At the RPBE level, nitrogen on the selenium site neighboring rhenium on the tungsten site (N_Se–Re_W) in 2H-WSe2 (2H polytype, lattice fixed to experiment, defect charge 0, point group Cs) shows a mean distance from N to 2 W neighbours (for the defect's N) of 2.029 Å.